DFT results

Compound; Symmetry; Method; Result
C4H12F2Ga2N2O8P2; P-1; r2SCAN+rVV10; "magnitude of e²qQ/h at the Ga site 9.79 MHz; Ga NQR frequency ν_NQR (highest line) 5.12 MHz; electric field gradient Vzz at P -1.02 ×10²¹ V/m²; P-site field-gradient asymmetry parameter 0.43; electric field gradient Vzz at F 11.1 ×10²¹ V/m²; F-site field-gradient asymmetry parameter 0.35"
ZnInSb; Pnma; r2SCAN+rVV10; "magnitude of e²qQ/h at the In site 80.7 MHz; In NQR frequency ν_NQR (highest line) 13.0 MHz; electric field gradient Vzz at Sb 4.11 ×10²¹ V/m²; Sb-site field-gradient asymmetry parameter 0.23; magnitude of e²qQ/h at the Sb site 54.0 MHz; Sb NQR frequency ν_NQR (highest line) 16.0 MHz"